Computed values

At the rev-vdW-DF2 level, the transition state for diffusion of C into the Si-terminated tetragonal WSi2(112) surface (1.2 C atoms/nm², between its most stable site on the surface and that up to 2.15 Å deep) shows a C–W NN distance of 2.31 Å.